Calculated properties

| crystal | symmetry | system | method | lattice constant a_avg expressed for the parent unit cell [angstrom] |
|---|---|---|---|---|
| Si (elemental silicon) | Fd-3m | ordered substitutional alloy with Sb occupying 1/16 of the Si sites, Si15Sb (F-43m), uncharged cell | RPBE | 5.556 |